We ran DFT (r2SCAN) on Hf1 Pd1 Rh2 in P4/mmm and found that its free-carrier plasma energy without interband screening is 5.44 eV, its lowest unscreened intraband plasma energy over electric-field directions is 5.23 eV, its energy of the lowest plasmon mode is 10.06 eV, its total solar absorptance of an opaque surface is 42 %, its T_vis of a 10 nm film is 26 % and its spectral width of the hyperbolic regime is 0.00 eV.
When Ba4Ag in Pm-3m is calculated with DFT (r2SCAN), the free-carrier plasma energy without interband screening is 1.99 eV, the energy of the lowest plasmon mode is 5.04 eV, the plasmonic figure of merit −ε′/ε″ at 633 nm is 1.3, the total solar absorptance of an opaque surface is 39 %, the T_vis of a 10 nm film is 56 % and the average interband ε₂ between 800 and 2500 nm is 26.
We ran DFT (r2SCAN) on Hf2 Ir1 Pt1 in Cmcm and found that its free-carrier plasma energy without interband screening is 4.01 eV, its lowest unscreened intraband plasma energy over electric-field directions is 1.93 eV, its energy of the lowest plasmon mode is 14.57 eV, its total solar absorptance of an opaque surface is 46 %, its T_vis of a 10 nm film is 25 % and its spectral width of the hyperbolic regime is 0.00 eV.
We ran r2SCAN+rVV10 on Ba2 Se3 Y1 in P-3m1 and found that its free-carrier plasma energy without interband screening is 2.93 eV, its lowest unscreened intraband plasma energy over electric-field directions is 1.61 eV, its energy of the lowest plasmon mode is 1.53 eV, its threshold photon energy ħω_ib for interband absorption is 0.40 eV, its above-plasmon transparency window width is 1.55 eV and its total solar absorptance of an opaque surface is 67 %.
We ran DFT (r2SCAN) on Ca2Ni4ZnGe3 in P-4m2 and found that its free-carrier plasma energy without interband screening is 4.63 eV, its lowest unscreened intraband plasma energy over electric-field directions is 3.92 eV, its energy of the lowest plasmon mode is 14.54 eV, its plasmonic figure of merit −ε′/ε″ at 633 nm is 0.61, its total solar absorptance of an opaque surface is 36 % and its T_vis of a 10 nm film is 35 %.
When Ge1 Ni2 Sc2 in Immm is calculated with DFT (r2SCAN), the free-carrier plasma energy without interband screening is 4.16 eV, the lowest unscreened intraband plasma energy over electric-field directions is 2.44 eV, the energy of the lowest plasmon mode is 14.86 eV, the total solar absorptance of an opaque surface is 45 %, the T_vis of a 10 nm film is 27 % and the spectral width of the hyperbolic regime is 0.00 eV.
When Ag6In5Ga in Immm is calculated with DFT (r2SCAN), the free-carrier plasma energy without interband screening is 8.38 eV, the lowest unscreened intraband plasma energy over electric-field directions is 7.64 eV, the energy of the lowest plasmon mode is 10.02 eV, the plasmonic figure of merit −ε′/ε″ at 633 nm is 1.4, the total solar absorptance of an opaque surface is 16 % and the T_vis of a 10 nm film is 24 %.
When In1 La3 Mg3 Pt2 in P-62m is calculated with DFT (r2SCAN), the free-carrier plasma energy without interband screening is 3.13 eV, the lowest unscreened intraband plasma energy over electric-field directions is 2.21 eV, the energy of the lowest plasmon mode is 12.08 eV, the plasmonic figure of merit −ε′/ε″ at 633 nm is 0.46, the total solar absorptance of an opaque surface is 39 % and the T_vis of a 10 nm film is 28 %.
We ran DFT (r2SCAN) on Al3 Ca1 La2 Pd4 in P-4m2 and found that its free-carrier plasma energy without interband screening is 3.58 eV, its lowest unscreened intraband plasma energy over electric-field directions is 2.50 eV, its energy of the lowest plasmon mode is 11.75 eV, its plasmonic figure of merit −ε′/ε″ at 633 nm is 0.39, its total solar absorptance of an opaque surface is 38 % and its T_vis of a 10 nm film is 39 %.
We ran DFT (r2SCAN) on Cu2 La1 Zn5 in Immm and found that its free-carrier plasma energy without interband screening is 5.73 eV, its lowest unscreened intraband plasma energy over electric-field directions is 4.76 eV, its energy of the lowest plasmon mode is 12.40 eV, its plasmonic figure of merit −ε′/ε″ at 633 nm is 0.93, its total solar absorptance of an opaque surface is 27 % and its T_vis of a 10 nm film is 27 %.
When In2 Ni3 Te2 in R-3m is calculated with DFT (r2SCAN), the free-carrier plasma energy without interband screening is 3.41 eV, the lowest unscreened intraband plasma energy over electric-field directions is 2.89 eV, the energy of the lowest plasmon mode is 14.78 eV, the total solar absorptance of an opaque surface is 47 %, the T_vis of a 10 nm film is 24 % and the spectral width of the hyperbolic regime is 0.00 eV.
When Cs1 Cu4 Se3 in P4/mmm is calculated with DFT (r2SCAN), the free-carrier plasma energy without interband screening is 2.11 eV, the lowest unscreened intraband plasma energy over electric-field directions is 0.88 eV, the energy of the lowest plasmon mode is 0.99 eV, the above-plasmon transparency window width is 0.40 eV, the total solar absorptance of an opaque surface is 75 % and the T_vis of a 10 nm film is 72 %.